First-principles data

| crystal | symmetry | experiment | functional | remark | bulk modulus B0 [GPa] |
|---|---|---|---|---|---|
| Ba2LaFeO6 | Fm-3m | - | SevenNet-0 (machine-learned potential) | not the ground state | 98 |
| TlIn4I4Br | Immm, orthorhombic | - | GGA-PBEsol | - | 18 |
| ZrWGe2Si2 | P4mm, tetragonal | - | PET-OMAD-S (machine-learned potential) | - | 153 |
| Sc4Cu3Ag | Im-3m, cubic | - | PET-OMAD-S (machine-learned potential) | - | 90 |
| BaMgZn2Ga2 | P-3m1 | - | PET-OMat-S (machine-learned potential) | - | 41 |
| Ba2Sn3O8 | C2/m, monoclinic | - | rigid-ion Morse (force field) | - | 89 |
| Zr2ZnN | R-3m, rhombohedral | - | r²SCAN | - | 135 |
| LuAgS2 | C2, monoclinic | - | GGA-PBEsol | - | 77 |
| Nb6RuSn | Pm-3, cubic | - | PET-MAD-S 1.6 (machine-learned potential) | - | 149 |
| NiAs-type barium monoxide | - | BaO (NaCl type, Fm-3m): bulk modulus 69 GPa | GGA-PBEsol | - | 77 |
| ZrVP | P-62m, hexagonal | - | GGA-PBEsol | - | 181 |
| CuIn3N2S2 | P-4m2 | - | GGA-PBEsol | - | 102 |